| compound | symmetry | system | theory | remark | net spin on the atom (in its Voronoi cell) [electrons] |
|---|---|---|---|---|---|
| diamond cubic silicon | - | Ti at an interstitial site, charge +2, spin 1, about C3v symmetry, nucleus: Si with 4 Si at 2.34 to 2.47 Å and 1 Ti at 2.48 Å, 2.48 Å from the atom with the most spin, mean of 3 alike | r2SCAN on HSE06 geometries | - | 0.023 |
| 4H-SiC | P63mc | B on C's site, 4H polytype, charge +1, spin 1, on the quasi-cubic site of C, about Cs symmetry, nucleus: Si with 4 C at 1.88 to 1.90 Å, 4.77 Å from the atom with the most spin, mean of 2 alike | r2SCAN on HSE06 geometries | the ground state is unsure | 0.011 |
| monoclinic HfO2 | P21/c | interstitial Fe, charge +3, spin 3/2, about Ci symmetry, nucleus: Hf with 7 O at 2.04 to 2.29 Å, 3.8 Å from the atom with the most spin, mean of 2 alike | r2SCAN on HSE06 geometries | - | 0.002 |